BaPtGe [P2_13] by r²SCAN => magnetic moment 0.00 μ_B/atom